Q: What does DFT-r2SCAN give for As2CrPt3 (Ibam) (remark: not the ground state)?
A: The ΔH_f is -0.09 eV/atom.

Task: estimate the DFT-r2SCAN result for Au2Mg3Ru (P4/mmm).
Answer: ΔH_f -0.36 eV/atom

Task: estimate the DFT-PBEsol result for Li2CsICl2 (I-42m).
Answer: ΔH_f -1.76 eV/atom

Q: What does RPA@PBEsol give for Mn2FeSi (I4/mmm) (remark: doubtful: it includes the strain energy of another functional's geometry)?
A: The ΔH_f is -0.24 eV/atom.

Q: What does TM give for NScSnTi (P-6m2) (remark: doubtful: it includes the strain energy of another functional's geometry)?
A: The ΔH_f is -1.29 eV/atom.

Q: What does DFT-HSE06 give for As2Ba2Mg2O (I4/mmm) (remark: doubtful: it includes the strain energy of another functional's geometry)?
A: The ΔH_f is -1.56 eV/atom.

Q: What does r2SCAN+D4 give for C2O4P4Se3 (C2/c)?
A: The ΔH_f is -0.62 eV/atom.

Task: estimate the DFT (LDA) result for ordered W0.5Mo0.5Co4Al (P3m1) (remark: doubtful: it includes the strain energy of another functional's geometry).
Answer: ΔH_f -0.17 eV/atom